DFT results

Cs$_{2}$Cu$_{3}$VF$_{12}$ (space group C2/m); r²SCAN+U; volume: 15.8 Å³ per atom
Li$_{2}$TlReCl$_{8}$ (space group P-1); r²SCAN+rVV10; volume: 23.9 Å³ per atom